Q: What does DFT-r2SCAN give for TiFe3Co8Si4 (Pm-3m, No. 221)?
A: The energy of formation is -0.47 eV per atom.